r²SCAN predicts that interstitial S in Cu4Si (space group I4/m) (remark: with the framework broken) has a S–host binding energy for a single guest atom of -2.41 eV.
r²SCAN gives interstitial sulfur (Sᵢ) in alpha-Zr₅Si₄ a S–host binding energy for a single guest atom of 0.11 eV, a relaxation volume of one S interstitial of 17.5 Å³ and a difference in total cell magnetic moment (with minus without one interstitial S atom) of 0.00 μ_B.